Simulation summary

| formula | space group | system | functional | remark | ⁹¹Zr anisotropic hyperfine coupling constant b (A∥ = a + 2b) [MHz] |
|---|---|---|---|---|---|
| monoclinic zirconium(IV) oxide | P2₁/c | Ni on the Zr site (NiZr), charge -1, spin 1/2, about C1 symmetry, nucleus: Zr with 7 O at 2.05 to 2.30 Å, 3.8 Å from the atom with the most spin | DD-PBE0 on HSE06 geometries | hardly checked against measurements for such a metal; the isotropic part lacks core polarization | 0.81 |
| HfZrO₄ (hafnium zirconate) | Pc | W–Mg defect pair (WHf–MgHf), polar orthorhombic phase, Hf and Zr in alternate (001) planes, charge -1, spin 1/2, about C1 symmetry, nucleus: Zr with 7 O at 2.02 to 2.26 Å, 3.44 Å from the atom with the most spin | hybrid DFT (HSE06) | hardly checked against measurements for such a metal; the isotropic part lacks core polarization | 0.55 |